DFT results

compound; symmetry; theory; result
O2Sc3Se2; C2/m; r²SCAN; "width of the photon-energy range with hyperbolic dispersion 0.34 eV; mean imaginary dielectric constant ε₂ due to interband transitions at wavelengths of 800 to 2500 nm 5.8"
Li2O11Ta4; R-3c; r²SCAN; "B/G ratio 3.22; compressional wave velocity 5.69 km/s; transverse elastic wave velocity vt 2.66 km/s; mean sound velocity vm 3.00 km/s; θ_Debye 390 K; κ_min 1.2 W/(m·K)"